DFT results

At the PBE force theorem, mean field level, β-sodium ferrite (transition: Néel) shows a MFA Néel temperature from force-theorem J_ij of 2240 K.

At the PBE force theorem, mean field level, rocksalt nickel oxide (transition: Néel) shows a MFA Néel temperature from force-theorem J_ij of 820 K.